## gallium monophosphide in #166, indium replacing gallium (In$_{\mathrm{Ga}}$), 1 in 26
r²SCAN results
lattice parameter a: 3.853 Å
cell parameter along the c axis: 19.18 Å
mean distance between the dopant and its 4 nearest neighbours: 2.540 Å
relative change in mean atomic volume: 0.966 %

## ZnPtAs$_{2}$(11$\bar{2}$0) surface in #160, 4.1 Å film
PBE results
E$_{surf}$: 0.25 J/m2

## wurtzite zinc telluride in #186
MACE-MPA-0 (machine-learned potential) results
formation energy per atom: -0.50 eV per atom
observed: ZnTe (F-43m): formation enthalpy = -28.5 kcal/mol (298 K)

## PtRu$_{3}$Ni$_{2}$Si$_{3}$ in #38
PBE results
V/N: 12.9 Å³/atom